First-principles data

In replacing Zn (In$_{Zn}$) in 6H-ZnS [P6$_{3}$mc] (site 2b at 1/3 2/3 0.17, in the growth that favours it most) was studied in r²SCAN with HSE06 band edges (remark: further charges may be stable), where its formation energy with Fermi level at valence band top (charge +1) equals -1.54 eV and its formation energy with Fermi level at valence band top (charge -1) equals 4.64 eV. Within r²SCAN, SrMg$_{2}$N$_{2}$(0001) surface [P$\bar{3}$m1] (terminated by Mg over N) is found to have an empty surface states below conduction bottom of 0.88 eV and a tensile surface stress averaged over directions of 3.2 N/m. Eu replacing Sr (Eu$_{Sr}$) in Ba$_{2}$SrWO$_{6}$ [R$\bar{3}$] was studied in r²SCAN with HSE06 band edges (remark: Its formation energy is below zero at every Fermi level, so either the crystal takes up this defect in bulk, or a competing phase that would limit it isn't listed), where its transition level above valence band (+3/+2) equals 1.04 eV, its transition level below conduction band (+3/+2) equals 3.40 eV, its transition level above valence band (+2/+1) equals 1.31 eV, its transition level below conduction band (+2/+1) equals 3.12 eV, its transition level above valence band (+1/0) equals 3.21 eV and its transition level below conduction band (+1/0) equals 1.23 eV. Within r²SCAN+rVV10 with HSE06 band edges, Mg replacing Sb (Mg$_{Sb}$) in Sb$_{2}$Se$_{3}$ [C2/m] (site 4i at 0.3 0 0.86, in the growth that favours it most) is found to have a formation energy with Fermi level in mid gap of -0.24 eV. Within r²SCAN, Ag$_{2}$InGaO$_{4}$(01$\bar{1}$1) surface [P$\bar{3}$m1] (terminated by a half-occupied layer of Ga over O, from the bulk band edges) is found to have an ionization potential of 5.20 eV. Zr$_{5}$AlSn$_{3}$(10$\bar{1}$0) surface [P6$_{3}$/mcm] (terminated by Sn over Zr) was studied in r²SCAN, where its surface energy equals 1.42 J/m2. Within r²SCAN+rVV10, YZrTe4 [P2/m] is found to have a layer spacing in the crystal of 6.65 Å and a shortest contact between layers of 3.84 Å. An In–Sn defect pair (In$_{Ge}$–Sn$_{Ge}$) in α-Ge was studied in HSE, where its net spin moment (charge -1) equals 0 μB. Within r²SCAN with HSE06 band edges, a missing O atom (v$_{O}$) in Sn$_{3}$GeO$_{8}$ [Immm] (site 8m at 0.27 0 0.19, in the growth that favours it most) is found to have a formation energy with Fermi level at valence band top (charge +2) of -3.20 eV. Within r²SCAN, a dilute La solute in Sr2IrO4 [I41/acd] (remark: it replaces Sr; with a chemical potential of -4.46 eV for the replaced atom) is found to have a heat of solution from its element of -6.41 eV. Within r²SCAN with HSE06 band edges, the H interstitial (H$_{i}$) in ZnBeGe$_{2}$N$_{4}$ [I$\bar{4}$] is found to have a transition level above valence band (+1/-1) of 3.16 eV and a transition level below conduction band (+1/-1) of 0.67 eV. K$_{2}$Mn$_{3}$S$_{4}$(001) surface [P2/c] (terminated by a half-occupied layer of K over Mn, from the bulk band edges) was studied in HSE, where its electron affinity equals 2.44 eV. Within r²SCAN, SrCo$_{2}$Ge$_{2}$(101) surface [I4/mmm] (terminated by Ge over Co) is found to have a work function of 4.32 eV. cubic La$_{2}$O$_{3}$(110) surface (terminated by La$_{4}$O$_{6}$ over LaO$_{2}$, from the bulk band edges) was studied in HSE, where its electron affinity equals 0.10 eV. As measured, La2O3 (P-3m1) has an electron affinity of 1.9 eV. Within r²SCAN with HSE06 band edges, Mg replacing Ga (Mg$_{Ga}$) in ZnGa$_{3}$ON$_{3}$ [P1] (site 1a at 0.15 0.32 0.76, in equilibrium with the phases into which the crystal would decompose) (remark: further charges may be stable) is found to have a formation energy with Fermi level in mid gap of 2.39 eV. Within HSE, a Cs interstitial (Cs$_{i}$) in CsOH·2H$_{2}$O [Pca2$_{1}$] is found to have a transition level above valence band (+1/0) of 6.34 eV and a transition level below conduction band (+1/0) of 0.09 eV. Within r²SCAN, BaMg$_{2}$InGa(001) surface [I4mm] (terminated by a half-occupied layer of Ba over In) is found to have a work function of 2.37 eV. Within r²SCAN with HSE06 band edges, Ru replacing C (Ru$_{C}$) in 4H-SiC (site 2a at 0 0 0.19) is found to have a transition level above valence band (+3/+2) of 0.09 eV, a transition level below conduction band (+3/+2) of 3.05 eV, a transition level above valence band (+2/+1) of 0.74 eV, a transition level below conduction band (+2/+1) of 2.40 eV, a transition level above valence band (+1/0) of 0.85 eV and a transition level below conduction band (+1/0) of 2.30 eV. Te on As's site in Sr3SnAs4 [Pnma] (site 4c at 0.02 0.25 0.39, in the growth that favours it most) was studied in r²SCAN+rVV10 with HSE06 band edges (remark: further charges may be stable), where its formation energy with Fermi level at valence band top (charge +1) equals 0.33 eV and its formation energy with Fermi level at valence band top (charge 0) equals 1.32 eV. Within r²SCAN+rVV10, GeTe$_{2}$(101) surface [I$\bar{4}$2d] (terminated by a half-occupied layer of Te over Te and Ge) is found to have an outer atoms move out from slab middle (Te) of -0.25 Å. The (210) surface of WCoB [Pnma] (ending in B over W) was studied in r²SCAN, where its tensile surface stress averaged over directions equals 4.2 N/m. Within HSE, an O interstitial (O$_{i}$) in RbZr$_{2}$(PO$_{4}$)$_{3}$ [R$\bar{3}$c] is found to have a transition level above valence band (+1/0) of 1.17 eV, a transition level below conduction band (+1/0) of 5.16 eV, a transition level above valence band (0/-1) of 3.02 eV, a transition level below conduction band (0/-1) of 3.30 eV, a transition level above valence band (-1/-2) of 3.80 eV and a transition level below conduction band (-1/-2) of 2.53 eV. Within HSE, TiAuIn(100) surface [F$\bar{4}$3m] (terminated by a half-occupied layer of Au over TiIn, from the bulk band edges) is found to have an electron affinity of 3.97 eV. Within r²SCAN, RbNa$_{2}$NiO$_{2}$(100) surface [I4/mmm] (terminated by RbNa$_{2}$NiO$_{2}$ over RbNa$_{2}$NiO$_{2}$) is found to have a filled surface states above valence top of 0.23 eV and a tensile surface stress averaged over directions of 0.8 N/m.